At the r2SCAN level, hexagonal TiMoN2 in P6_3/mmc, No. 194 shows a formation energy per atom of -1.1 eV atom⁻¹.

According to r2SCAN, orthorhombic Th2Ir4Ga3 in Cmce, No. 64 has a lowest principal value of ρe-ph at room temperature from the r2SCAN functional of 73.12 μΩ·cm, a ρ_max/ρ_min over crystal directions in r2SCAN of 1.21, a phonon contribution to the resistivity at 77 K (Ziman formula, r2SCAN meta-GGA) of 15.96 μΩ·cm, a r2SCAN relative temperature coefficient of the electron-phonon resistivity, d(ln ρ)/dT, at room temperature of 0.347 % per K, an electron transport lifetime τtr at room temperature (Drude model, r2SCAN) of 9.0 fs and a Drude plasma frequency calculated with r2SCAN of 2.61 eV.

According to r2SCAN, rhombohedral Pb4Ti3TeO13 in R3m, No. 160 has a volume of 13 Å^3/atom.

According to r2SCAN, tetragonal K7Au3O2 in I4/mmm, No. 139 has a bulk modulus of 18 GPa.

At the r2SCAN+U level, orthorhombic BiCoO3 in Pnma, No. 62 shows a formation energy per atom of -1.2 eV atom⁻¹.

According to LDA, Ta2Te3 in C2/m has a magnetization M of 0.0 μB per atom.

At the r2SCAN level, tetragonal HfSnSe in P4/nmm, No. 129 shows a volume of 22 Å^3/atom.

According to r2SCAN+rVV10, orthorhombic LaSbS3 in Pnma, No. 62 has a calculated density of 5.09 g/cm3, a decomposition energy (negative if stable) of 27 meV atom⁻¹ and a cohesive energy Ec of 4.65 eV atom⁻¹.

At the r2SCAN level, a boron interstitial in kotulskite (PdTe) (remark: with the framework broken) shows a B–host binding energy for a single guest atom of -2.29 eV.

At the r2SCAN level, rhombohedral Mg2ScCr3S8 in R-3m, No. 166 (remark: the magnetic order is undecided) shows a largest local moment of 2.79 μ_B, a saturation magnetisation μ_0M_s of 0.38 T and a FM stabilisation energy against the most favourable competing order of -2 meV per magnetic atom.

According to r2SCAN, Sr2InRuO6 in P21/c has a magnetization M of 0.0 μB per atom.

At the r2SCAN+rVV10 level, orthorhombic Ca3Ag3Zn8 in Immm, No. 71 shows a magnetization M of 0.0 μB per atom.

According to r2SCAN, rhombohedral Cs6PdSn2 in R-3m, No. 166 has a largest local moment of 0.27 μ_B, a saturation magnetisation μ_0M_s of 0.00 T, a Fermi-level spin polarization magnitude of 0.00 % and a FM stabilisation energy against the most favourable competing order of -55.8 meV per magnetic atom.

According to r2SCAN, the cubic RhGe32Si31(110) surface in P-43m, No. 215 has an E_surf of 1.4 J m-2.

At the r2SCAN, without spin-orbit coupling, at 300 K level, n = 3 Ruddlesden–Popper Sr4Ti3O10 shows a DOS effective mass of electrons mde of 1.59 mₑ and a DOS effective mass md* for holes of 4.13 mₑ.

At the r2SCAN level, Li2Pd5Te in I4/mmm shows a volume of 15 Å^3/atom.